crystal	system	theory	remark	atoms-in-molecules (AIM) charge on the La undergoing attack [e]	Bader charge on the leaving O atom [e]	Bader charge of the molecule-derived O [e]	net atomic charge of the transferred H from Bader analysis [e]
LaAlO$_{3}$ (amorphous)	reaction La-O + CH3OH → La-OCH3 + H-O of one molecule with one La-O bond, one representative 2.64 Å bond, the attacked lanthanum having 7 O neighbours and the leaving O having 2 Al and 1 La neighbours at 92° and 113° from the bond, in the reacted configuration	r2SCAN+rVV10	a learned potential made the glass; other bonds change too; the attacked bond doesn't fully break	2.12	-1.50	-1.31	0.64